First-principles data

A surface W atom (bonded to 10 W, and to C of the adsorbate; level with the adsorbate-free surface's top heavy atom) beside intact adsorbed Ru(EtCp)2 on bare W(110) slab (adsorbed at an areal density of 0.88/nm²) was studied in r²SCAN ΔSCF on r²SCAN+rVV10 geometries (remark: its lab check passed, but had no case like this; partly dissociated, with a bond stretched by over 18%), where its binding energy of the W 4f7/2 photoemission line (zero at the Fermi level, calibrated using one measured line) equals 31.17 eV, its W 4f7/2 CLS relative to the substrate component equals -0.22 eV, its W 4f7/2 initial-state shift vs. the substrate line equals -0.08 eV and its core-hole screening contribution to the W 4f7/2 BE shift relative to the substrate signal equals -0.14 eV.